Simulation summary

cubic Zr4CN3 (space group Pm-3m), under biaxial strain of -1.5% in the (001) plane | PET-MAD-S 1.6 (machine-learned potential) | E(ε) − E(0) 9.685 meV per atom | ⟨σ∥⟩ (tension positive) -8.753 GPa
cubic BaZrO3 (space group Pm-3m), +0.75% uniaxial strain along [001] | rigid-ion Morse (force field) | E(ε) − E(0) 0.867 meV per atom | applied uniaxial stress (σ > 0 for tension) 2.474 GPa